Computed values

At the HSE06 level, Cs4MoWO4S4 [C2] shows a mean distance from Mo to its 2 nearest neighbours of 1.732 Å and a mean distance from W to its 2 nearest neighbours of 1.750 Å.